Calculated properties

Within r2SCAN meta-GGA, an O atom (bonded to 1 In and 2 Ga; 2.82 Å from the defect) at interstitial H (charge +1; as a hydroxyl; nearest metals Ga at 2.5 Å, Ga at 2.6 Å, Ga at 2.6 Å, Zn at 2.7 Å and In at 2.8 Å) in amorphous multicomponent oxide with In, Ga and Zn cations in a mole ratio of 2:3:1 (remark: such values missed their lab check; a learned potential made the glass) is found to have an electric quadrupole coupling constant C_Q of the O-17 nucleus of 5.92 MHz and an asymmetry ηQ of the quadrupole coupling tensor of 0.52.

Within r2SCAN ΔSCF on r2SCAN+rVV10 geometries, a surface O atom (bonded to 4 La; 0.8 Å below the adsorbate-free surface's top heavy atom) beside intact adsorbed acetic acid on clean hexagonal La2O3(0001) (coverage 0.83 × 10¹⁴ cm⁻²) (remark: its lab check passed, but had no case like this; at best metastable, as a reacted form is lower; a little less sure, as it converged slowly) is found to have an O 1s core ionization energy (relative to the vacuum level of the surface with no adsorbate, calibrated using one experimental peak) of 533.05 eV.

Within PBEsol on HSE06 geometries, Si on Hf's site next to Si on Hf's site in HfSiO4 in I41/amd (charge +2, spin 1, about C1 symmetry, nucleus: O with 1 Si at 1.70 Å and 1 Hf at 2.36 Å, with the most spin) is found to have an isotropic ¹⁷O HFCC of -9.67 MHz, a ¹⁷O anisotropic hfi parameter (A∥ − a)/2 of -45.4 MHz, a quadrupolar coupling constant χ of oxygen-17 of -9.40 MHz and a spin density integrated over the atom's Voronoi cell of 0.661 electrons.

A Ga atom (bonded to 5 O; 3.86 Å from the defect) at an O vacancy holding one H (charge -1; as H on metal; the missing O was bonded to 1 In, 2 Ga and 1 Zn; nearest metals Zn at 2.1 Å, In at 2.2 Å, Ga at 2.2 Å, Ga at 2.8 Å and Zn at 3.1 Å) in amorphous multicomponent oxide with In, Ga and Zn cations in a mole ratio of 1:4:1 was studied in HSE06 on r2SCAN geometries (remark: such values missed their lab check; a learned potential made the glass; it may ionize in a larger cell; metals trap two of the electrons, and in HSE06 such forms are almost never as stable as charge +1), where its C_Q(⁷¹Ga) equals -22.2 MHz.

a vacant Al site close to the coherent, pseudomorphic Al0.5Ga0.5N/GaN(0001) interface (4.1 Å into the Al0.5Ga0.5N from interface 1, the Ga face, (0001), of GaN against Al0.5Ga0.5N, at a site bonded to 4 N, Fermi level at the VBM of GaN, against fcc Al) was studied in HISS (remark: one site in one model; a hybrid's energy for a metal is a doubtful reference; not checked against measurements), where its ΔHf (q = 0) equals 10.03 eV, its ΔHf (q = -1) equals 11.72 eV, its ΔHf (q = -2) equals 13.96 eV and its ΔHf (q = -3) equals 16.54 eV.

Within harmonic transition-state theory on RPBE//rev-vdW-DF2, the reaction Cu(C2H5)* + H* → Cu* + C2H6* on Al/Cu-terminated η2-CuAl(001) (axes b < c < a) (remark: a lower minimum lies just before the saddle) is found to have a log10 of the site-normalized forward rate constant in s⁻¹ at unit coverages, 200 °C of 3.1, a log10 of the site-normalized forward rate constant in s⁻¹ at unit coverages, 300 °C of 4.9 and a log10 of the site-normalized forward rate constant in s⁻¹ at unit coverages, 400 °C of 6.2.

Within HSE06 hybrid DFT, an O vacancy with added H and F near the interface of amorphous Al2O3 on β-Ga2O3(-201) (1.1 Å into β-Ga2O3 from interface 1) (remark: one site in one model; its depth differs with its charge) is found to have a net spin moment, q = +2 of 0.00 μB.

Within optB88-vdW on rev-vdW-DF2 geometries, an ordered monolayer of the sulfonic acid C6H6O3S (R-SO3H → RSO3* + ½ H2, R = phenyl) on clean Mo(110) (4.09 molecules per square nanometre, with 2 in the computational cell) (remark: not checked against measurements) is found to have a reaction energy per molecule relative to the uncoated surface and gas-phase molecules (negative = favorable) of -3.10 eV.

Within DD-PBE0 on HSE06 geometries, Ca on Ga's site next to Zn on Ga's site in wurtzite GaN in P63mc (charge -1, spin 1/2, about Cs symmetry, nucleus: Ga with 4 N at 1.94 to 1.95 Å, 3.35 Å from the atom with the most spin) (remark: the isotropic part lacks core polarization) is found to have an isotropic hf interaction constant a of ⁶⁹Ga of -8.37 MHz and a dipolar hyperfine coupling T(⁶⁹Ga) (A∥ = A_iso + 2T) of 0.48 MHz.

(Na, Al)-codoped w-ZnO with Na on 4.17% and Al on 4.17% of cation sites (zero stress, one Zn44Na2Al2O48 SQS supercell, coherent switching path through the planar layered-hexagonal structure) was studied in r2SCAN+rVV10, where its anion switching displacement relative to the cations (mean) equals 1.249 Å and its effective charge of an anion over its travel equals -2.00 e.

HF-induced splitting of Si(OH)2F-OSiH3 (SiO2 model cluster) at its Si–O bond under aqueous conditions (1 additional explicit water molecule(s), etchant 1 mol/L, associative pathway) was studied in ωB97M-V/SMD//B3LYP-D4 (remark: this method missed its lab check), where its ΔEel(separated reactants → product complex) equals -38.9 kJ mol⁻¹.

Within RPBE, a single Sn adatom on Rh(110) (remark: the same calculation in r2SCAN+rVV10 missed its lab check on barriers) is found to have a minimum activation energy for surface diffusion by hopping of 0.370 eV, an Ed (hopping, second easiest direction) of 1.092 eV and an E_exch, barrier for swapping with a top-layer atom of 0.817 eV.